Calculated properties

Task: estimate the rev-vdW-DF2 result for Cr2O3 (R-3c) (at 2.5 GPa).
Answer: magnetization M 0.0 Bohr magnetons per atom